First-principles data

At the r2SCAN+rVV10 level, Hf4Fe2PdPtSb4 [I-4, tetragonal] shows a mixing enthalpy with respect to I-42d Hf2FePtSb2 and I-42d Hf2FePdSb2 of 0.258 meV atom⁻¹.